We ran GGA-PBEsol on the (100) surface of Fe3Ir8 [C2/m] (4.1 Å film) and found that its surface energy is 3.3 J/m2. When the (110) surface plane of tetragonal VW8 [I4/mmm] (13.3 Å thick film) is calculated with HSE (remark: doubtful: it includes the strain energy of another functional's geometry), the surface energy is 3.7 J/m2. When the (110) surface plane of cubic ZrRuNiIn [F-43m] (4.5 Å thick film) is calculated with HSE12s (remark: doubtful: it includes the strain energy of another functional's geometry), the surface energy is 1.6 J/m2. When the (10-10) surface of Ca3PdIn3Ge2 [P-62m] (18.9 Å film) is calculated with optB88-vdW (remark: doubtful: it includes the strain energy of another functional's geometry), the surface energy is 0.9 J/m2. We ran r²SCAN on the (001) surface plane of tetragonal Ba2AgO4 [I4/mmm] (19.3 Å thick film) and found that its surface energy is 0.5 J/m2. We ran rev-vdW-DF2 on the (100) surface plane of tetragonal BaCdBiF [P4/nmm] (9.3 Å thick film) (remark: doubtful: it includes the strain energy of another functional's geometry) and found that its surface energy is 0.6 J/m2. We ran DFT-LDA on the (110) surface plane of tetragonal Ta2Mo [I4/mmm] (6.8 Å thick film) (remark: doubtful: it includes the strain energy of another functional's geometry) and found that its surface energy is 3.2 J/m2. When the (11-20) surface plane of rhombohedral KHS [R3m] (9.8 Å thick film) is calculated with MACE-MPA-0 (machine-learned potential), the surface energy is 0.2 J/m2. We ran MS0 on the (100) surface of ZrCoGe [P4/nmm] (9.5 Å film) (remark: doubtful: it includes the strain energy of another functional's geometry) and found that its surface energy is 2.3 J/m2. We ran vdW-DF3-opt1 on the (110) surface plane of L21 ScPt2In (11.5 Å thick film) (remark: doubtful: it includes the strain energy of another functional's geometry) and found that its surface energy is 1.3 J/m2. We ran r²SCAN on the (001) surface plane of orthorhombic LaFeSi2 [Cmcm] (4.0 Å thick film) (remark: doubtful: it includes the strain energy of another functional's geometry) and found that its surface energy is 1.3 J/m2. We ran r2SCAN+SOC on the (101) surface plane of tetragonal Sc4ZrAg5 [P4/mmm] (9.9 Å thick film) (remark: doubtful: it includes the strain energy of another functional's geometry) and found that its surface energy is 1.5 J/m2. When the (11-20) surface plane of rhombohedral Ru3Rh3Co [R3m] (4.0 Å thick film) is calculated with r²SCAN (remark: doubtful), the surface energy is 2.7 J/m2. We ran GGA-PBEsol on the (100) surface plane of tetragonal FrLiZnPo2 [I-4m2] (4.6 Å thick film) and found that its surface energy is 0.2 J/m2. We ran GGA-PBEsol on the (11-20) surface of BaAu3Si [R3m] (6.8 Å film) (remark: doubtful: the cells may differ in a second way, such as a distortion that only some of them made, so their differences needn't come from the stated change) and found that its surface energy is 0.9 J/m2. We ran PET-OMat-S (machine-learned potential) on the (110) surface of PtGe2 [Pnnm] (12.7 Å film) and found that its surface energy is 0.9 J/m2. When the (110) surface plane of cubic WRuGe2 [Fm-3m] (6.5 Å thick film) is calculated with GGA-PBEsol, the surface energy is 1.4 J/m2. When the (110) surface plane of cubic BaMg3 [Fm-3m] (5.5 Å thick film) is calculated with vdW-DF-cx (remark: doubtful: it includes the strain energy of another functional's geometry), the surface energy is 0.7 J/m2. When the (001) surface of KHgS [C2/m] (21.3 Å film) is calculated with GGA-PBEsol, the surface energy is 0.2 J/m2. When the (110) surface plane of cubic HfPtNiIn [F-43m] (9.0 Å thick film) is calculated with HSE (remark: doubtful: it includes the strain energy of another functional's geometry), the surface energy is 1.5 J/m2. We ran HSE on the (100) surface plane of orthorhombic NaCuF3 [Pnma] (8.3 Å thick film) and found that its surface energy is 0.3 J/m2. We ran r²SCAN on the (010) surface of Nb5Ge [Cmmm] (20.3 Å film) and found that its surface energy is 2.7 J/m2. We ran PET-OMAD-S (machine-learned potential) on the (100) surface plane of orthorhombic Ti5Si [Cmmm] (5.9 Å thick film) and found that its surface energy is 1.8 J/m2. We ran MEAM (force field) on the (100) surface plane of monoclinic V10Co [C2/m] (10.4 Å thick film) and found that its surface energy is 2.7 J/m2. We ran r2SCAN+SOC on the (010) surface plane of monoclinic La4BBrCl4 [C2/m] (8.2 Å thick film) (remark: doubtful: it includes the strain energy of another functional's geometry) and found that its surface energy is 0.6 J/m2. When the (010) surface plane of orthorhombic SrPtZn [Pnma] (6.7 Å thick film) is calculated with r²SCAN, the surface energy is 0.9 J/m2. We ran r²SCAN on the (11-20) surface plane of rhombohedral Sc4PtNi2Au [R-3m] (9.1 Å thick film) and found that its surface energy is 1.3 J/m2. We ran WC on the (110) surface plane of cubic V2MoMn [F-43m] (10.4 Å thick film) (remark: doubtful: it includes the strain energy of another functional's geometry) and found that its surface energy is 3.3 J/m2. We ran vdW-DF-cx on the (11-20) surface plane of hexagonal Pt2AuCu [P6_3/mmc] (6.9 Å thick film) (remark: doubtful: it includes the strain energy of another functional's geometry) and found that its surface energy is 2.3 J/m2. When the (110) surface plane of tetragonal ZrPbO4 [I4_1/a] (5.5 Å thick film) is calculated with r²SCAN, the surface energy is 1.4 J/m2. We ran HSE on the (110) surface of Nb5Mo4Al [P4/mmm] (9.1 Å film) (remark: doubtful: it includes the strain energy of another functional's geometry) and found that its surface energy is 2.7 J/m2. We ran vdW-DF3-opt1 on the (100) surface plane of orthorhombic ordered Hg0.8Zn0.2Se0.4Te0.6 [Imm2] (8.9 Å thick film) (remark: doubtful: it includes the strain energy of another functional's geometry) and found that its surface energy is 0.3 J/m2.